Compound; Case; Theory; Remark; Result
Al in place of Hf paired with a vacancy of O at the 180° domain wall on (010) in polar orthorhombic (Pca21) Hf0.5Zr0.5O2; with the tetragonal pattern kept and the polar layers in register, cations ordered in planes that alternate along c, charge +1, defect at (0, 0, 0) and (0.25, -0.25, -0.25) of the non-polar parent's cell, 3-fold O site, one defect per 53 Å² of wall, wall moving with oxygen staying in its cation tetrahedron; HSE06 on r2SCAN+rVV10 geometries; "not checked against measurements; the wall slides freely from some places; uncorrected for its images' field, which can attract the wall"; "overall energy barrier for the domain wall to pass the defect, easier direction 0.496 eV; overall DW propagation barrier across the defect site (harder direction) 0.592 eV"
Y in place of Hf paired with a vacancy of O at the 180° domain wall on (010) in polar orthorhombic (Pca21) Hf0.5Zr0.5O2; with the tetragonal pattern kept and the polar layers in register, cations ordered in planes that alternate along c, charge +1, defect at (0, 0, 0) and (0.25, -0.25, 0.25) of the non-polar parent's cell, 3-fold O site, one defect per 53 Å² of wall, wall moving with oxygen staying in its cation tetrahedron; LDA on r2SCAN+rVV10 geometries; "not checked against measurements; the wall slides freely from some places; a well on the path isn't counted; uncorrected for its images' field, which can attract the wall"; "overall energy barrier for the domain wall to pass the defect, easier direction 0.638 eV; overall DW propagation barrier across the defect site (harder direction) 0.780 eV"
substitutional Y on the Hf site paired with one oxygen vacancy at the head-to-tail 90° (011) domain wall in Pca2₁ HfO2; a twin that exchanges b and c, by the operation (a,c,b), charge +1, defect at (0.5, 0, 0.5) and (0.25, -0.25, 0.75) of the non-polar parent's cell, 3-fold O site, one defect per 74 Å² of wall, wall moving with oxygen staying in its cation tetrahedron; HSE06 on r2SCAN+rVV10 geometries; "not checked against measurements; the periodic cell distorts the wall's potential step; the wall slides freely from some places; only estimated from the clean wall's barrier; uncorrected for its images' field, which can attract the wall"; "overall energy barrier for the domain wall to pass the defect, easier direction 0.938 eV; overall DW propagation barrier across the defect site (harder direction) 1.025 eV"
Al substituting for Hf paired with an O vacancy at the 180° domain wall on (010) in polar orthorhombic (Pca2₁) HfO2; same tetragonal distortion in both domains, no polar-layer offset, q = +1, complex at nonpolar parent coordinates (0, 0, 0) and (-0.25, -0.25, -0.25), 3-coordinate O site, 53 Å² of DW per complex, DW motion without O leaving its cation tetrahedron; r2SCAN+rVV10; "not checked against measurements; the defect partly reverses its neighbours; the wall slides freely from some places; only estimated from the clean wall's barrier; uncorrected for its images' field, which can attract the wall"; "overall energy barrier for the domain wall to pass the defect, easier direction 1.247 eV; overall DW propagation barrier across the defect site (harder direction) 1.944 eV"
double Sc-for-Al substitution, as a pair, at the (10-10)-plane 180° domain wall in wurtzite AlN; IDB* (zigzag) domain wall, total defect charge q = 0, defect at x, y, z = (0.333, 0.667, 0) and (-0.667, -0.333, 0) in the non-polar parent phase cell, one per 93 Å² of wall area, no bowing or kinks during wall motion; r2SCAN on r2SCAN+rVV10 geometries; not checked against measurements; "overall energy barrier for the domain wall to pass the defect, easier direction 3.209 eV; overall DW propagation barrier across the defect site (harder direction) 3.266 eV; energy barrier for moving the defect-free domain wall over the same wall area 3.110 eV"